| Compound | Symmetry | Case | Theory | Result |
|---|---|---|---|---|
| ordered Ge0.375Si0.625 | Cm | - | PBE0 | theoretical minimum vertical band gap 2.222 eV |
| Hf1 Pt1 S1 Se3 | - | atomically thin sheet | HSE06@PBE | theoretical bandgap energy 1.21 eV |